Q: What does r²SCAN+rVV10 give for the (100) face of Ir5Co4 [#139] (7.8 Å thick layer) (remark: not the ground state)?
A: The density of states within about 0.2 eV of the Fermi energy is 1.055 states/eV per atom, the spin polarization around the Fermi energy is -7.97 % and the max. atomic spin moment ms is 2.156 μ_B.

Q: What does DFT (LDA) give for the (10-10) face of α-NiS [#194] (11.8 Å thick layer)?
A: The E_vac − EF is 5.4 eV.

Q: What does DFT-HSE06 give for Cs2AgAuCl5F [Fmm2]?
A: The V/N is 30 Å3/atom.

Task: estimate the SG4 result for Mg4CuGa [C2/c] (remark: doubtful: it includes the strain energy of another functional's geometry).
Answer: formation energy from the elements -0.1 eV atom⁻¹

Task: estimate the DFT-r2SCAN result for CsRb2Ag3AsP [#160].
Answer: theoretical electronic band gap 1.6 eV

Q: What does DFT-r2SCAN give for the (010) face of BaCaFeN2 [#12] (9.9 Å thick layer) (remark: not the ground state)?
A: The γ_surf is 0.6 J m⁻².

Q: What does DFT-PBEsol give for MnPt4Co5 [#83]?
A: The V/N is 13 Å3/atom.

Q: What does MACE-MPA-0 (machine-learned potential) give for the (110) face of HfTiMoCu [#99] (4.6 Å thick layer)?
A: The γ_surf is 1.8 J m⁻².

Q: What does DFT-PBEsol give for the (010) face of FePt3Ni4 [#71] (7.5 Å thick layer)?
A: The density of states within about 0.2 eV of the Fermi energy is 1.340 states/eV per atom, the spin polarization around the Fermi energy is -52.26 % and the max. atomic spin moment ms is 3.232 μ_B.

Task: estimate the PET-OMat-S (machine-learned potential) result for HfZr2Fe9 [#166].
Answer: B0 124 GPa

Q: What does DFT-r2SCAN give for orthorhombic ZnGeN2 [#33]?
A: The directional harmonic mean hole mass ⟨1/mh*⟩⁻¹ is 0.559 m_0.

Q: What does DFT-HSE06 give for a thin (110)-oriented layer of SnAu (thickness ~15 Å, Al replacing the outermost Sn atoms)?
A: The E_vac − EF is 4.7 eV.

Task: estimate the PET-OMat-S (machine-learned potential) result for the (010) surface of Sc2Pt4AlSi [Amm2] (5.3 Å film).
Answer: γ_surf 1.7 J m⁻²

Task: estimate the DFT-HSE06 result for the (001) face of trirutile Cr2TeO6 (18.3 Å thick layer).
Answer: ionisation energy 8.4 eV

Q: What does DFT-HSE06 give for a neutral Ga vacancy (site 3 of 6) in Ga2NAs [Pm] (24-atom cell)?
A: The density of states within about 0.4 eV of the Fermi energy is 0.148 states/eV per atom.

Q: What does DFT-PBEsol give for Nb4Mn5Al [P4/mmm] (remark: without LO-TO splitting)?
A: The maximum zone-center phonon frequency (no LO-TO splitting) is 350 cm^-1.

Task: estimate the DFT-HSE06 result for the (100) face of Ga2BN2P [#44] (9.6 Å thick layer).
Answer: electron affinity 3.3 eV

Task: estimate the DFT-r2SCAN result for the (110) face of MgBeSe2 [#122] (10.0 Å thick layer).
Answer: electron affinity 2.9 eV

Task: estimate the r²SCAN+SOC result for Cs2TaBr3ClI2 [#42].
Answer: V/N 38 Å3/atom

Q: What does DFT-r2SCAN give for Au substituting for Rh (site 2 of 2) in HfNbRh6 [P-6m2] (1 in 18)?
A: The cell parameter a is 5.548 Å, the lattice constant c is 4.454 Å, the mean dopant–neighbour distance over the 12 closest atoms is 2.792 Å and the relative change in mean atomic volume is 0.871 %.

Task: estimate the DFT-HSE06 result for the (110) face of Ba4Mg3Ag [#123] (5.9 Å thick layer).
Answer: density of states within about 0.2 eV of the Fermi energy 0.848 states/eV per atom

Task: estimate the DFT-HSE06 result for the (101) face of BaBe2N2 [#140] (4.7 Å thick layer).
Answer: ionisation energy 3.3 eV

Task: estimate the DFT-PBEsol result for a thin (11-20)-oriented layer of AgInSe2 (approximately 9 Å thick, indexed in the ordered unit cell, with S on the outermost Se sites).
Answer: electron affinity 4.9 eV

Q: What does DFT-r2SCAN give for Lu replacing Y in YZnGa2 [#123] (on 1 of 8 sublattice sites)?
A: The substitution energy E_sub is 0.1 eV.